Al7GaP8 (space group P-42m), Hg_{Al} (site 2 of 4), substitution level 1/14 by PBEsol → substitutional energy 2.20 eV
Ba2VPO7 (space group Cm) by evGW0@r²SCAN → theoretical maximum gap around the Fermi energy 7.089 eV, theoretical HOMO-LUMO energy gap ΔE_HL 7.089 eV
LiRuO3 (space group R3c), (11-20) surface, 5.0 Å film by PBEsol → γ_surf 1.21 J/m^2
Zn6AgCuMg (space group Cm) by HISS → theoretical band gap E_g 0.00 eV
PbAg2GeS4 (space group Ama2), Ge_{Pb}⁰, 32-atom supercell, referenced to the pure elements by PET-MAD-S 1.6 (machine-learned potential) → energy of formation 1.34 eV
Al4Cu3Mn (space group P4/mmm), V_{Al}⁰ (14-fold site), cell size N_atoms = 32 by r²SCAN → mean radial shift ⟨Δr⟩ of the defect's first neighbours (negative if inward) -0.069 Å, maximum change in position of a host atom 0.207 Å
LaYPt2 (space group Amm2), (010) surface, 7.6 Å film by HSE06 (remark: doubtful: it includes the strain energy of another functional's geometry) → γ_surf 1.17 J/m^2
inverse Heusler Fe2CoSi (space group F-43m), (110) surface, 5.9 Å film by HSE06 → magnetization M 1.80 μB per atom
AlCoGe (space group P4/nmm), (100)-oriented surface, 9.7-Å-thick slab by optB86b-vdW → magnetization M 0.00 μB per atom
YCu2Zn (space group Pnma) by OFR2 → mean density of states in a window of roughly ±0.4 eV centred on E_F 0.529 states/eV per atom
Li2CaHfF8 (space group I-4), neutral H interstitial, 24-atom cell by r²SCAN → cell spin magnetic moment 1 Bohr magnetons, highest spin magnetic moment among all atomic sites 0.720 Bohr magnetons
HgPbBaO2Br2 (space group Cm), Br_{Pb}⁰, cell size N_atoms = 28 by PBEsol (remark: doubtful) → theoretical maximum gap around the Fermi energy 1.389 eV